According to r2SCAN+D3(BJ)-ATM, Sn2S3Se in P-1, No. 2 (under biaxial strain of +1.6% in the (100) plane) has an average volume per atom of 24.9 A^3/atom. At the DFT (r2SCAN) level, BaV2PdO8 in P-3, No. 147 (under biaxial strain of +1% in the (11-20) plane) shows a (11-20) out-of-plane strain of -0.564 %. At the DFT (PBEsol) level, LaIr3Rh2 in P6/mmm shows a DOS near EF (about ±0.2 eV) of 1.210 states/eV per atom, a G_VRH of 96.87 GPa, a Young's modulus (Voigt–Reuss–Hill average) of 254.8 GPa, a C11 of 336.5 GPa, a C12 of 172.5 GPa and a C13 of 153.8 GPa. At the PBEsol0 level, Mg4ZnSe5 in I4/m shows a theoretical energy gap of 2.64 eV. At the AM05 level, RbSnAlF6 in P1, No. 1 shows a directionally averaged hole effective mass (harmonic mean) of 2.105 m_0. According to DFT (r2SCAN), Pb2GeSi7 in Imm2 (on the lattice of Sn2GeSi7) has a DOS near EF (about ±0.2 eV) of 0.042 states/eV per atom. According to DFT (r2SCAN), TaV2MoO6 in R3 (at 2.5 GPa) (remark: doubtful) has a unit-cell parameter a of 5.072 Å, a lattice parameter c of 14.64 Å, a calculated density of 7.253 g/cm3, an average nearest-neighbour interatomic distance of 2.021 Å, a shortest O–neighbor distance in the first coordination shell of 1.958 Å and a longest O bond length in the first coordination shell of 2.149 Å. At the DFT (LDA) level, Zr3SSe5 in P3m1, No. 156 shows an average volume per atom of 23.4 A^3/atom. At the LDA (VWN) level, CaCsSCl in R3m, No. 160 (keeping the CaTlSCl lattice) shows a theoretical direct gap Eg,dir of 3.045 eV. According to DFT (r2SCAN), RhNi3 in I4/mmm has an average volume per atom of 11.5 A^3/atom. According to optB86b-vdW, MgHgTeSe in Cm, No. 8 (remark: doubtful: it includes the strain energy of another functional's geometry) has a ΔH_mix relative to MgHgSe2 (Cm) and MgHgTe2 (Cm) of -10.89 meV atom⁻¹. According to hybrid DFT (HSE06), Pd2Ni2GeSi in P4mm has a DOS near EF (about ±0.2 eV) of 0.124 states/eV per atom. According to r2SCAN+rVV10, W2IrNi in Pmmm, No. 47 has a DOS near EF (about ±0.4 eV) of 0.630 states/eV per atom. At the PET-OMAD-S (machine-learned potential) level, YIrZn in Cmcm, No. 63 shows a G_VRH of 46.70 GPa, a Young's modulus (Voigt–Reuss–Hill average) of 124.0 GPa, a polycrystalline Poisson's ratio ν (Hill average) of 0.328, a polycrystalline longitudinal sound velocity of 4.183 km/s, an isotropic aggregate VS of 2.116 km/s and a Debye temperature from elastic constants of 267.6 K. According to DFT (PBEsol), AlGa3P4 in P3m1 has a formation enthalpy of -0.44 eV/atom. At the r2SCAN+SOC level, Li2ZnThTe4 in P2/m shows a formation enthalpy of -1.00 eV/atom.